Simulation summary

hexagonal Ti6BTe2 [P-62m]
functional: DFT-r2SCAN
average interband dielectric loss factor ε″ over the 800–2500 nm band: 40

La3IrGa3Si2 [P-62m]
functional: DFT-r2SCAN
CIELAB lightness: 78
color coordinate a*: -2
yellowness (b*): 0.00
chroma (C*ab): 2

V3Cr2Ga [P4/mmm]
functional: DFT-r2SCAN
remark: With all its spins parallel, the crystal lies 26 meV per spin above this order in r2SCAN, which is far less than in the model. So its spins don't follow the model, and none of these values can be relied on
average spin moment per Cr atom including induced moments: 1.56 μB

hexagonal CoZn2Si [P63/mmc]
functional: DFT-r2SCAN
absorption cross section per unit volume of a small sphere in water from 400 to 700 nm: 12 μm²/μm³
absorption cross section per unit volume of a small sphere in water from 700 to 1350 nm: 5.4 μm²/μm³

tetragonal BaLaMn2S5 [P4/mmm]
functional: DFT-r2SCAN
nearest-neighbour Mn–S distance: 2.34 Å
nearest-neighbour La–S distance: 2.99 Å
nearest-neighbour Ba–S distance: 3.36 Å

monoclinic KCuPdS5 [P21/m]
functional: r2SCAN + spin-orbit coupling
spin splitting of the valence band: 0.00 meV
valence-band linear Rashba/Dresselhaus spin-splitting coefficient: 0.00 eV Å
conduction band spin-splitting energy: 0.00 meV
SOC-induced spin-splitting parameter α (conduction band): 0.00 eV Å

tetragonal V4Zn [I4/mmm]
functional: DFT-r2SCAN
real part of the dielectric constant at a wavelength of 633 nm: 0.39
imaginary permittivity ε″ at 633 nm: 24

tetragonal Sc2PtAl8 [P4/mmm]
functional: DFT-r2SCAN
absorption cross section per unit volume of a small sphere in water from 400 to 700 nm: 11 μm²/μm³
absorption cross section per unit volume of a small sphere in water from 700 to 1350 nm: 5.1 μm²/μm³

monoclinic ThIBr3 [C2/m]
functional: r2SCAN+rVV10
electron occupation of the 6d subshell per thorium atom: 2.2
electron occupation of the 5f subshell per thorium atom: 0.6
Th 5f-band center vs. VBM (occupied states): -1.22 eV
electron occupation of the 5p subshell per iodine atom: 5.2
I 5p-band center vs. VBM (occupied states): -1.12 eV
electron occupation of the 4p subshell per bromine atom: 5.2

hexagonal Ti4InC2As [P-6m2]
functional: DFT-r2SCAN
stiffness coefficient c11: 263 GPa
stiffness coefficient c12: 99.6 GPa
stiffness coefficient c13: 89.5 GPa
stiffness coefficient c33: 280 GPa
stiffness coefficient c44: 110 GPa

tetragonal Ni5Rh2Cu [I4/mmm]
functional: DFT-r2SCAN
reflectivity at 450 nm: 70 %
reflectivity at 550 nm: 69 %
reflectivity at 633 nm: 73 %
reflectivity at 650 nm: 73 %

CoAl5 [Pmma]
functional: DFT-r2SCAN
formation energy from the elements: -0.18 eV/atom

orthorhombic Na2SnHBr5 [Cmc21], Mössbauer signal from 119Sn nuclei
functional: r2SCAN+rVV10
δ(Sn) relative to CaSnO3 or SnO2: 4.18 mm/s
QS(Sn): 0.69 mm/s
Vzz at the Sn nucleus: -8.28 ×10²¹ V/m²
(Vxx − Vyy)/Vzz at the Sn site: 0.01

tetragonal NiPt5 [P4/mmm]
functional: DFT-r2SCAN
reflectivity at 450 nm: 68 %
reflectivity at 550 nm: 72 %
reflectivity at 633 nm: 75 %
reflectivity at 650 nm: 75 %

rhombohedral TlYbS2 [R-3m]
functional: DFT-r2SCAN
electron occupation of the 3p subshell per sulfur atom: 4.6
S 3p-band center vs. VBM (occupied states): -1.93 eV

tetragonal Rb4PuO5 [I4]
functional: DFT-r2SCAN
nearest-neighbour Pu–O distance: 2.00 Å
nearest-neighbour Rb–O distance: 2.74 Å